First-principles data

| formula | system | functional | Ir-C distance in the transition state (breaking bond) [Å] | magnitude of the transition state's imaginary frequency (rigid slab) [cm-1] | net Bader charge on the adsorbate in the transition state [e] | zero-point correction to the forward barrier [eV] |
|---|---|---|---|---|---|---|
| the reaction Ir(acac)(CO)2* → Ir(acac)(CO)* + CO* on Ir(111) precovered with 2.5 acac per nm² | 1.61 nm² cell, acac: acetylacetonate | rev-vdW-DF2 | 2.65 | 152 | -0.46 | -0.03 |